Computed values

hexagonal Y5Si3 [No. 193] / r²SCAN / density ρ: 4.43 g/cm3 / decomposition energy (negative if stable): -54 meV per atom / E_coh per atom: 5.11 eV per atom / density of states at the Fermi level: 0.51 per eV per atom; vs lab value: density 4.46 g/cm³ (Mn5Si3 type)
GeS(100) on a BeO(10-10) substrate / r2SCAN+rVV10 / W_sep: 0.463 J/m2 / shortest interfacial contact distance: 2.80 Å / potential step due to the interface dipole: 0.526 eV
NbSi2(10-11) on a Rb2PtS2(011) substrate / r2SCAN+rVV10 / shortest interfacial contact distance: 2.36 Å / potential step due to the interface dipole: 2.47 eV
Ga0.8125Al0.1875P/Al0.9375In0.0625P interface grown on Al0.3125Ga0.6875P(001) / HSE06 with spin–orbit coupling / conduction band lineup (second layer measured from the first layer): -0.476 eV / valence band lineup (first layer measured from the second layer): 0.396 eV / calculated band gap Eg of the first layer: 2.24 eV / calculated band gap Eg of the second layer: 2.16 eV